First-principles data

| Crystal | System | Functional | Remark | ΔE$_{seg}$ for the lowest-energy segregation site, bulk CoSi$_{2}$ substitutional reference (negative = attractive) [eV] |
|---|---|---|---|---|
| Ag replacing Co at the Σ11 (113)[1-10] STGB in fluorite-structure CoSi$_{2}$ | solute coverage of one atom per 0.94 nm² | r²SCAN | not checked against measurements | -0.80 |